r2SCAN+rVV10 run on La4RuCl5 (C2/m, #12) finished: enthalpy of formation = -2.01 eV per atom
r2SCAN+rVV10 run on CON6 (Pnma, #62) finished: enthalpy of formation = 0.31 eV per atom
r2SCAN+rVV10 run on C15H14FNO4 (Pc) finished: enthalpy of formation = -0.30 eV per atom
r²SCAN run on Sc4Ni2Pd (R-3m) finished: enthalpy of formation = -0.48 eV per atom
r2SCAN+U run on CaLaFe2O6 (Pmn2_1, #31) finished: enthalpy of formation = -2.53 eV per atom
r²SCAN run on Ba3P4O13 (P1, #1) finished: enthalpy of formation = -2.89 eV per atom
r²SCAN run on ScPdZn4 (F-43m, #216) finished: enthalpy of formation = -0.41 eV per atom
r²SCAN run on MgCo (Fd-3m, #227) finished: enthalpy of formation = 0.04 eV per atom
r²SCAN run on SrGa3Al9O19 (P6_3/mmc, #194) finished: enthalpy of formation = -3.06 eV per atom
r2SCAN+U run on CsTl2NpBr6 (P2_1/c, #14) finished: enthalpy of formation = -1.59 eV per atom
r²SCAN run on Li3Mn2PuS6 (C2/m, #12) finished: enthalpy of formation = -1.40 eV per atom
r²SCAN run on Cu15Al4Si (P4/mmm, #123) finished: enthalpy of formation = -0.16 eV per atom
r²SCAN run on Sc4SiN3 (P6_3/mmc, #194) finished: enthalpy of formation = -1.78 eV per atom
r²SCAN run on Ca2Zn3Ge (Pmc2_1, #26) finished: enthalpy of formation = -0.46 eV per atom
r2SCAN+rVV10 run on BaSn2Te3 (C2/c, #15) finished: enthalpy of formation = -0.83 eV per atom
r2SCAN+U+rVV10 run on NiSe2O5 (C2/c) finished: enthalpy of formation = -0.92 eV per atom
r2SCAN+rVV10 run on C14H10ClN3Pt (C2/c, #15) finished: enthalpy of formation = -0.01 eV per atom
r2SCAN+U+rVV10 run on Mg2MnI6 (P-31m, #162) finished: enthalpy of formation = -1.10 eV per atom
r²SCAN run on Cs3TeF8 (I-42m, #121) finished: enthalpy of formation = -2.57 eV per atom
r2SCAN+rVV10 run on Rb2TiAt6 (Fm-3m, #225) finished: enthalpy of formation = -1.02 eV per atom
r²SCAN run on MnRh2Zn6 (C2/m, #12) finished: enthalpy of formation = -0.30 eV per atom
r2SCAN+rVV10 run on Y8NTe3S3 (R-3m) finished: enthalpy of formation = -1.73 eV per atom
r2SCAN+rVV10 run on C14H14ClNO5 (P2_1, #4) finished: enthalpy of formation = -0.26 eV per atom
r2SCAN+rVV10 run on Tl6SBr4 (P4/mnc, #128) finished: enthalpy of formation = -0.82 eV per atom [measured: formation enthalpy = -791.3 kJ/mol (298 K, EMF)]